DFT results

C7H8MnO7 in P3221
functional: r2SCAN+rVV10 and HSE06
static dielectric constant: 5

CaAuSb in P6$_{3}$/mmc, conduction electrons
functional: r2SCAN+SOC
remark: The undoped crystal's own electrons and holes change the coefficient by 10 μV/K or more up to 10²⁰ per cm³ at 300 K, up to 10²⁰ at 600 K and up to 10²¹ at 900 K, and the second set's often at heavier doping and lower temperature too. Those values, of which some even have their sign reversed, hang on the overlap, and on giving electrons and holes the same relaxation time. r2SCAN can close a real gap
Seebeck coefficient at 900 K and a carrier concentration of 1e+18 cm⁻³: -13 μV K⁻¹
Seebeck coefficient at 900 K and a carrier concentration of 1e+19 cm⁻³: -16 μV K⁻¹
Seebeck coefficient at 900 K and a carrier concentration of 1e+20 cm⁻³: -41 μV K⁻¹
Seebeck coefficient at 900 K and a carrier concentration of 1e+21 cm⁻³: -105 μV K⁻¹